Relaxed structures from a DFT study of As on In's site at the In core of the 90° Shockley partial in InP (F-43m)

They can include metastable forms and reference structures, such as a clean host or a free molecule. Learned potentials proposed many of the starting structures, and made any amorphous part.

The defect in the dipole's cell (AsIn287P288, charge +2), relaxed in r2SCAN:
576
Lattice="20.4103 -20.5032 0.021 22.9027 20.5032 -0.0398 0 0 16.707" pbc="T T T"
P 11.419 -10.667 0.022
P 21.139 -7.262 0.006
P 28.305 -7.266 0.001
In 8.967 -6.36 0.02
In 23.548 -6.397 0.002
In 30.705 -6.431 0.024
P 30.784 -3.866 0.009
P 37.695 -3.932 -0.003
P 8.88 -3.781 0.016
P 16.492 -3.844 -0.001
P 23.697 -3.837 0
In 3.963 -2.984 0.006
In 18.941 -2.988 0.003
P 19.363 -0.453 0
P 3.564 -0.438 0.044
In 8.185 0.47 0.016
P 36.878 2.937 -0.01
P 22.074 2.99 -0.008
P 15.015 3.089 0.005
In 17.396 3.904 0
In 24.493 3.867 -0.012
P 17.438 6.441 0.006
P 24.602 6.423 -0.006
P 31.883 6.36 0.038
In 34.307 7.249 -0.008
In 19.835 7.284 -0.005
In 27.024 7.269 -0.001
P 12.648 9.783 -0.016
P 19.84 9.832 0.003
P 27.06 9.833 -0.007
In 15.044 10.623 0.032
In 22.237 10.693 -0.011
In 29.479 10.69 0.007
P 22.184 13.251 -0.017
P 29.455 13.262 -0.016
In 17.393 14.023 -0.005
In 24.588 14.103 -0.023
In 19.639 17.492 -0.035
In 31.867 3.78 0.112
P 15.007 13.17 0.087
In 14.604 0.576 0.205
In 33.187 -3.088 0.288
P 33.935 -0.616 0.901
In 12.098 0.606 1.406
P 36.009 -0.63 1.74
P 12.751 -3.699 1.916
In 12.671 -6.293 2.025
P 30.05 -0.498 2.007
In 25.387 0.445 1.995
In 40.854 0.451 2.03
P 11.424 3.021 2.002
In 6.731 3.918 2.05
In 9.069 7.269 2.015
In 23.225 17.51 2.046
P 22.855 20.059 2.031
P 17.624 -17.504 2.085
In 20.032 -16.645 2.089
P 19.911 -14.092 2.09
P 27.081 -14.049 2.062
In 15.028 -13.263 2.097
In 22.313 -13.236 2.089
P 15.036 -10.681 2.094
P 22.285 -10.681 2.088
P 29.455 -10.694 2.066
In 31.862 -9.901 2.087
In 10.215 -9.767 2.114
In 17.464 -9.824 2.096
In 24.682 -9.815 2.089
P 31.848 -7.365 2.091
P 17.518 -7.255 2.104
P 24.721 -7.263 2.088
P 10.235 -7.173 2.104
In 19.947 -6.405 2.096
In 27.122 -6.421 2.085
P 27.229 -3.864 2.078
P 5.231 -3.814 2.101
P 20.1 -3.843 2.105
In 36.516 -3.143 2.1
In 22.527 -2.968 2.085
In 29.625 -3.039 2.094
In 7.65 -2.921 2.147
In 15.287 -2.935 2.064
P 15.913 -0.45 2.144
P 22.942 -0.427 2.066
In 4.805 0.438 2.114
In 18.288 0.428 2.117
P 4.385 2.977 2.063
P 18.511 2.982 2.088
P 25.708 2.992 2.065
In 35.544 3.721 2.078
In 28.164 3.824 2.073
In 13.785 3.947 2.056
In 20.907 3.858 2.086
P 35.508 6.319 2.068
P 21.005 6.413 2.085
P 28.243 6.392 2.081
P 13.843 6.473 2.084
In 30.676 7.238 2.13
In 16.251 7.266 2.097
In 23.407 7.282 2.084
P 16.246 9.807 2.116
P 23.438 9.841 2.08
P 30.707 9.823 2.094
In 18.638 10.663 2.094
In 25.849 10.698 2.08
P 18.587 13.214 2.093
P 25.816 13.261 2.069
In 20.973 14.086 2.075
In 28.23 14.124 2.076
P 20.84 16.642 2.054
In 34.228 -6.541 2.222
P 7.282 -0.372 2.222
P 33.034 2.884 2.249
P 34.169 -4.003 2.409
In 32.353 0.415 2.65
P 12.296 -0.423 3.808
P 39.574 -0.436 4.05
In 28.828 0.427 4.04
In 37.09 0.429 3.988
In 11.631 -2.889 4.083
P 26.441 -0.44 4.135
In 1.142 0.436 4.137
P 14.923 2.97 4.119
P 36.852 2.973 4.147
P 7.874 3.105 4.136
In 39.289 3.844 4.128
In 10.259 3.947 4.103
P 10.261 6.481 4.109
P 24.442 16.648 4.137
In 19.641 17.527 4.13
P 21.226 -17.519 4.175
In 23.618 -16.655 4.178
P 16.274 -14.097 4.181
P 23.507 -14.104 4.174
In 18.695 -13.243 4.178
In 25.896 -13.239 4.171
P 11.42 -10.676 4.193
P 18.676 -10.683 4.18
P 25.856 -10.694 4.172
In 28.255 -9.875 4.16
In 13.831 -9.761 4.171
In 21.09 -9.829 4.178
P 21.14 -7.27 4.18
P 28.253 -7.335 4.17
P 13.857 -7.17 4.151
In 30.664 -6.593 4.185
In 16.312 -6.365 4.187
In 23.546 -6.402 4.176
In 9.026 -6.248 4.194
P 30.644 -4.071 4.165
P 37.707 -3.903 4.202
P 16.428 -3.8 4.199
P 23.687 -3.846 4.173
P 9.064 -3.638 4.198
In 3.939 -2.993 4.179
In 18.9 -2.966 4.185
In 26.094 -2.988 4.165
P 3.555 -0.447 4.151
In 14.692 0.403 4.199
In 21.787 0.438 4.185
P 29.356 2.947 4.184
P 22.083 2.987 4.17
In 17.315 3.835 4.164
In 24.504 3.856 4.157
P 17.41 6.39 4.182
P 24.614 6.418 4.165
P 31.879 6.352 4.242
In 34.308 7.237 4.162
In 12.658 7.294 4.171
In 19.808 7.252 4.173
In 27.034 7.278 4.166
P 12.645 9.828 4.174
P 19.83 9.806 4.177
P 27.079 9.848 4.163
In 15.055 10.617 4.212
In 22.226 10.677 4.17
In 29.5 10.726 4.174
P 22.177 13.235 4.161
P 29.508 13.31 4.157
In 17.397 14.045 4.187
In 24.578 14.091 4.155
P 19.35 -0.434 4.251
In 31.85 3.772 4.332
P 15.03 13.154 4.264
In 8.352 0.592 4.382
In 32.929 -3.125 4.488
P 32.254 -0.636 5.128
In 10.845 0.598 5.626
P 30.175 -0.634 5.949
P 36.127 -0.501 6.133
In 40.825 0.436 6.14
In 29.587 -3.129 6.239
P 4.378 2.984 6.249
P 11.437 3.04 6.155
In 6.743 3.9 6.243
In 13.824 3.866 6.215
In 28.127 3.853 6.245
P 13.84 6.415 6.239
In 9.063 7.288 6.207
P 25.802 13.239 6.241
In 20.974 14.094 6.246
In 28.214 14.095 6.238
P 20.837 16.654 6.222
In 23.224 17.522 6.222
P 22.862 20.074 6.183
P 17.602 -17.515 6.258
In 20.017 -16.658 6.263
P 19.904 -14.102 6.267
P 27.083 -14.06 6.269
In 15.067 -13.21 6.269
In 22.31 -13.248 6.265
P 22.28 -10.692 6.267
P 29.453 -10.676 6.255
P 15.046 -10.638 6.262
In 31.857 -9.871 6.285
In 10.214 -9.772 6.28
In 17.476 -9.81 6.265
In 24.679 -9.829 6.261
P 24.711 -7.278 6.265
P 31.848 -7.335 6.298
P 10.23 -7.181 6.277
P 17.526 -7.248 6.263
In 27.115 -6.457 6.264
In 19.953 -6.402 6.266
In 12.665 -6.297 6.264
P 5.2 -3.853 6.257
P 27.195 -3.903 6.262
P 20.101 -3.846 6.263
P 12.732 -3.708 6.268
In 22.528 -2.976 6.262
In 36.51 -3.048 6.274
In 7.606 -2.934 6.258
In 15.239 -2.916 6.306
P 6.982 -0.444 6.298
P 22.938 -0.436 6.275
In 4.617 0.43 6.282
In 18.097 0.434 6.317
In 25.351 0.459 6.252
P 18.475 2.975 6.258
P 25.686 3.002 6.256
In 20.887 3.84 6.253
In 35.639 3.847 6.276
P 20.998 6.399 6.259
P 28.231 6.413 6.262
P 35.556 6.409 6.252
In 16.236 7.251 6.27
In 23.403 7.265 6.252
In 30.662 7.263 6.306
P 16.245 9.796 6.298
P 23.433 9.825 6.255
P 30.7 9.838 6.269
In 18.639 10.65 6.265
In 25.844 10.677 6.251
P 18.596 13.2 6.265
In 34.24 -6.527 6.367
P 15.619 -0.375 6.436
P 33.22 2.941 6.43
P 34.194 -3.985 6.485
In 33.846 0.465 6.82
P 10.588 -0.414 8.022
In 29.13 0.435 8.191
In 37.364 0.405 8.165
In 10.283 3.922 8.231
In 25.894 -13.202 8.345
In 28.282 -9.825 8.347
P 13.88 -7.195 8.346
P 23.698 -3.838 8.35
In 3.96 -2.989 8.35
In 26.106 -2.963 8.342
In 11.267 -2.888 8.255
P 39.752 -0.453 8.273
P 26.641 -0.435 8.261
In 8.198 0.421 8.339
In 21.742 0.44 8.341
P 36.878 2.937 8.344
P 7.936 2.986 8.302
P 22.064 2.987 8.346
P 29.391 2.976 8.311
P 14.985 3.096 8.337
In 24.486 3.863 8.342
In 39.29 3.857 8.32
P 24.596 6.418 8.348
P 10.257 6.456 8.289
In 12.66 7.264 8.317
In 19.832 7.279 8.349
In 34.307 7.253 8.345
P 12.652 9.799 8.337
P 27.053 9.825 8.347
In 22.237 10.69 8.343
P 22.183 13.248 8.337
P 29.442 13.246 8.336
In 17.396 14.028 8.348
In 24.586 14.1 8.329
P 24.454 16.658 8.311
In 19.641 17.494 8.319
P 21.22 -17.52 8.354
In 23.61 -16.653 8.352
P 16.278 -14.086 8.357
P 23.513 -14.097 8.355
In 18.698 -13.235 8.356
P 11.417 -10.663 8.374
P 18.675 -10.675 8.355
P 25.877 -10.656 8.351
In 13.836 -9.778 8.36
In 21.09 -9.822 8.353
P 21.14 -7.262 8.355
P 28.308 -7.272 8.356
In 8.95 -6.372 8.364
In 16.331 -6.391 8.357
In 23.549 -6.398 8.353
In 30.706 -6.434 8.377
P 30.786 -3.868 8.363
P 37.696 -3.929 8.351
P 8.857 -3.811 8.359
P 16.474 -3.834 8.355
In 18.926 -2.985 8.358
P 3.539 -0.447 8.405
P 19.323 -0.447 8.367
In 1.106 0.43 8.35
In 17.374 3.893 8.352
P 17.437 6.435 8.358
P 31.884 6.362 8.391
In 27.018 7.263 8.353
P 19.84 9.829 8.357
In 15.047 10.633 8.384
In 29.472 10.68 8.359
P 15.009 13.178 8.441
In 31.867 3.781 8.465
In 33.188 -3.088 8.642
In 14.563 0.59 8.601
P 33.937 -0.616 9.254
In 12.024 0.642 9.835
P 36.011 -0.63 10.093
P 12.727 -3.637 10.323
In 25.387 0.445 10.343
P 11.425 3.081 10.33
In 6.748 3.895 10.35
P 17.623 -17.505 10.438
In 20.03 -16.644 10.441
P 19.91 -14.092 10.442
P 27.088 -14.068 10.424
In 15.028 -13.263 10.447
In 22.312 -13.235 10.437
P 15.036 -10.68 10.443
P 22.286 -10.681 10.439
P 29.454 -10.692 10.434
In 31.862 -9.901 10.442
In 17.465 -9.825 10.446
In 24.683 -9.816 10.437
P 31.848 -7.365 10.448
P 24.723 -7.264 10.439
In 19.949 -6.407 10.445
In 27.124 -6.423 10.437
In 12.662 -6.252 10.406
P 27.23 -3.866 10.429
P 20.104 -3.846 10.45
In 22.53 -2.969 10.434
In 29.626 -3.041 10.447
In 15.282 -2.941 10.43
P 30.052 -0.499 10.359
P 22.942 -0.428 10.411
In 40.847 0.45 10.388
P 4.395 2.976 10.42
P 18.499 2.976 10.44
P 25.708 2.992 10.416
In 35.544 3.721 10.431
In 28.164 3.824 10.425
In 20.899 3.853 10.439
In 13.792 3.977 10.387
P 35.507 6.32 10.42
P 21 6.408 10.442
P 28.243 6.392 10.434
P 13.845 6.496 10.43
In 9.07 7.273 10.379
In 16.256 7.274 10.444
In 23.403 7.278 10.438
P 23.435 9.838 10.436
P 30.708 9.824 10.448
In 18.641 10.665 10.446
In 25.846 10.694 10.433
P 18.587 13.216 10.447
P 25.811 13.257 10.423
In 20.973 14.085 10.428
In 28.226 14.117 10.425
P 20.84 16.641 10.409
In 23.225 17.509 10.398
P 22.845 20.056 10.393
In 10.217 -9.763 10.467
P 17.521 -7.257 10.451
P 10.235 -7.168 10.452
P 5.221 -3.82 10.453
In 36.517 -3.143 10.454
In 7.643 -2.947 10.48
In 4.771 0.434 10.464
In 18.248 0.422 10.495
In 30.677 7.239 10.484
P 16.248 9.813 10.468
In 34.228 -6.54 10.576
P 7.263 -0.391 10.565
P 15.848 -0.444 10.551
P 33.034 2.885 10.602
P 34.168 -4.003 10.764
In 32.355 0.415 11.003
In 37.085 0.428 12.342
P 39.568 -0.438 12.406
P 12.141 -0.282 12.403
In 28.831 0.427 12.39
In 10.299 3.945 12.423
P 21.227 -17.518 12.528
In 23.616 -16.647 12.524
P 16.274 -14.101 12.53
P 23.501 -14.1 12.527
In 18.693 -13.245 12.529
In 25.888 -13.237 12.514
P 11.421 -10.676 12.547
P 18.677 -10.685 12.529
P 25.853 -10.692 12.524
In 28.251 -9.871 12.52
In 13.834 -9.769 12.521
In 21.09 -9.83 12.528
P 21.143 -7.272 12.529
P 28.251 -7.332 12.528
P 13.867 -7.177 12.499
In 30.663 -6.593 12.541
In 16.323 -6.377 12.539
In 23.547 -6.402 12.525
In 9.027 -6.271 12.546
P 30.643 -4.071 12.52
P 16.448 -3.813 12.545
P 23.69 -3.846 12.522
P 9.045 -3.65 12.549
In 3.937 -2.999 12.531
In 18.917 -2.975 12.536
In 26.096 -2.986 12.515
In 11.575 -2.855 12.486
P 3.548 -0.452 12.513
P 26.445 -0.44 12.483
In 1.133 0.436 12.496
In 21.799 0.438 12.531
P 29.357 2.947 12.536
P 14.922 2.992 12.459
P 22.086 2.988 12.52
P 36.85 2.971 12.5
P 7.896 3.156 12.506
In 17.33 3.84 12.519
In 39.287 3.842 12.48
In 24.507 3.857 12.508
P 17.404 6.392 12.535
P 24.615 6.419 12.518
P 10.265 6.469 12.484
In 34.309 7.236 12.515
In 12.662 7.291 12.523
In 19.805 7.252 12.529
In 27.035 7.278 12.519
P 12.643 9.823 12.532
P 19.827 9.806 12.531
P 27.079 9.848 12.517
In 22.224 10.676 12.525
In 29.5 10.724 12.526
P 22.175 13.234 12.516
P 29.505 13.31 12.51
In 17.395 14.042 12.542
In 24.576 14.089 12.509
P 24.44 16.647 12.492
In 19.639 17.525 12.485
P 37.706 -3.906 12.557
P 19.366 -0.442 12.596
In 14.657 0.448 12.613
P 31.879 6.353 12.595
In 15.054 10.613 12.566
P 15.028 13.15 12.619
In 8.115 0.673 12.726
In 31.85 3.772 12.685
In 32.928 -3.125 12.843
P 32.254 -0.636 13.481
As 10.752 0.686 14.062
P 30.174 -0.633 14.302
P 36.124 -0.503 14.487
In 40.82 0.435 14.496
P 11.415 2.914 14.497
P 22.857 20.071 14.54
P 17.6 -17.516 14.611
In 20.015 -16.657 14.615
P 19.899 -14.102 14.62
P 27.076 -14.039 14.621
In 15.07 -13.22 14.619
In 22.303 -13.244 14.619
P 15.052 -10.65 14.607
P 22.276 -10.689 14.62
P 29.453 -10.68 14.612
In 31.856 -9.874 14.644
In 10.218 -9.774 14.636
In 17.481 -9.818 14.618
In 24.673 -9.824 14.611
P 17.535 -7.258 14.614
P 24.708 -7.273 14.617
P 10.236 -7.179 14.634
In 27.111 -6.45 14.618
In 19.96 -6.407 14.618
In 12.679 -6.322 14.611
P 20.113 -3.852 14.615
P 27.192 -3.897 14.616
P 5.201 -3.848 14.615
P 12.771 -3.724 14.589
In 29.586 -3.127 14.593
In 36.508 -3.05 14.628
In 7.616 -2.975 14.613
In 22.537 -2.976 14.614
P 22.953 -0.438 14.619
In 4.62 0.441 14.624
In 25.362 0.46 14.601
P 4.379 2.992 14.598
P 18.486 2.977 14.611
P 25.69 3.004 14.608
In 13.872 3.813 14.591
In 20.899 3.843 14.605
In 35.637 3.845 14.63
In 6.727 3.933 14.624
In 28.13 3.855 14.598
P 13.806 6.367 14.597
P 21 6.402 14.613
P 28.233 6.416 14.615
P 35.556 6.406 14.606
In 16.216 7.223 14.627
In 9.063 7.286 14.574
In 23.407 7.268 14.606
P 23.435 9.828 14.609
P 30.702 9.841 14.623
In 18.628 10.637 14.619
In 25.847 10.68 14.605
P 18.59 13.19 14.619
P 25.805 13.243 14.596
In 20.969 14.088 14.601
In 28.218 14.096 14.594
P 20.835 16.649 14.576
In 23.221 17.52 14.577
P 31.847 -7.338 14.654
In 34.239 -6.53 14.722
In 15.283 -2.925 14.652
P 7.019 -0.461 14.675
In 18.139 0.433 14.664
In 30.664 7.265 14.66
P 16.231 9.773 14.651
P 34.192 -3.987 14.839
P 15.668 -0.385 14.775
P 33.219 2.94 14.784
In 33.845 0.464 15.175
P 10.585 -0.379 16.207
In 29.129 0.435 16.546
In 37.362 0.404 16.519
In 11.313 -2.938 16.552
P 39.75 -0.454 16.628
P 26.641 -0.432 16.617
In 10.272 3.871 16.643
P 10.265 6.411 16.631
P 21.219 -17.521 16.703
In 23.607 -16.65 16.712
P 16.278 -14.088 16.713
P 23.507 -14.095 16.706
In 18.697 -13.236 16.712
In 25.881 -13.187 16.702
P 18.675 -10.675 16.712
P 25.872 -10.645 16.702
In 13.844 -9.801 16.706
In 21.089 -9.821 16.71
In 28.277 -9.817 16.699
P 13.897 -7.226 16.682
In 16.341 -6.401 16.706
In 26.105 -2.96 16.698
In 1.121 0.43 16.695
In 21.771 0.443 16.688
P 7.906 3.013 16.674
P 29.391 2.977 16.665
In 39.29 3.856 16.674
In 12.66 7.248 16.687
P 24.458 16.662 16.665
